Simulation summary

With r2SCAN, we obtain for interstitial H in Ti2N in P42/mnm (most stable site, H next to 4 Ti) a minimum H-Ti distance of 1.95 angstrom and a separation of the hydrogen atom from the closest ideal H-neighboring titanium lattice site of 1.93 angstrom.